First-principles data

rev-vdW-DF2 predicts that subsurface interstitial N under the Si-terminated NbSi2(10-12) surface (1.0 N atoms/nm², most stable site 2.15 to 4.3 Å deep) has a z(N) − z(top atoms of clean surface) of -4.41 Å, a distance from the nitrogen atom to its nearest silicon neighbor of 1.73 Å, a distance from the nitrogen atom to its nearest niobium neighbor of 2.02 Å and a Bader effective charge of N of -2.05 e.